DFT (r2SCAN) predicts that CaMg$_{2}$Zn in Cmcm has a ratio of absorption cross-section to particle volume for a small sphere suspended in water at wavelengths of 400 to 700 nm of 23 μm²/μm³ and a ratio of absorption cross-section to particle volume for a small sphere suspended in water at wavelengths of 700 to 1350 nm of 3.0 μm²/μm³.